Computed values

According to PET-MAD-S 1.6+D3(BJ) (machine-learned potential), Ba<sub>2</sub>ZrSnO<sub>6</sub> [P4/mmm] has a mean atomic volume of 14 Å³ per atom.
According to HSE, B1 gallium antimonide has a calculated band gap E<sub>g</sub> of 0.0 eV. Experiment gives GaSb (phase not stated) a band gap of 0.68 eV (300 K, thermal band gap).
At the Hartree-Fock level, SrSbO<sub>3</sub> [C2/m] shows a calculated band gap E<sub>g</sub> of 7.8 eV.
According to SOGGA, FeCo<sub>2</sub>Pt<sub>5</sub> [Imma] (remark: doubtful: it includes the strain energy of another functional's geometry) has a formation enthalpy of -0.1 eV atom⁻¹.
According to r²SCAN+rVV10+SOC, Ge<sub>6</sub>H<sub>18</sub>F<sub>2</sub>N<sub>2</sub>Pd [C2/m] has a formation enthalpy of -0.2 eV atom⁻¹.
At the GFN1-xTB (tight binding) level, ordered Si<sub>0.5</sub>Sn<sub>0.5</sub> [P6<sub>3</sub>mc] (+3% equibiaxial strain in (0001), other strain components zero) (remark: without LO-TO splitting) shows a highest optical phonon frequency at Γ of 331 cm⁻¹.
At the r²SCAN level, CaOsF<sub>6</sub> [R-3m] shows a mean atomic volume of 13 Å³ per atom.
According to GGA-PBEsol, Ta<sub>3</sub>SnGe<sub>5</sub> [C2] has a DOS near E<sub>F</sub> (about ±0.2 eV) of 0.378 states/eV per atom.
At the GGA-PBEsol level, RbAg<sub>2</sub>TlSe<sub>2</sub> [P-3m1] shows a crystal density of 6.876 g/cm³, a mean nearest-neighbour distance of 2.857 angstrom, a cell parameter a of 4.473 angstrom, a lattice parameter c of 9.247 angstrom and a ⟨d<sub>NN</sub>⟩ (Rb site, 12-fold coordination) of 3.616 angstrom.
According to HSE, Cu<sub>2</sub>SnTe<sub>3</sub> [Imm2] (+1.5% equibiaxial strain in (010), other strain components zero) has a strain energy E<sub>s</sub> of 4.478 meV/atom and a half-trace of the in-plane stress tensor (compression negative) of 1.590 GPa.
According to GGA-PBEsol, In<sub>6</sub>Ga<sub>2</sub>N [Fm-3m] (remark: doubtful) has a DOS near E<sub>F</sub> (about ±0.2 eV) of 0.302 states/eV per atom.
At the PET-OMAD-S (machine-learned potential) level, Sn<sub>4</sub>HgSeTe<sub>4</sub> [I4mm] shows a formation enthalpy of -0.3 eV atom⁻¹.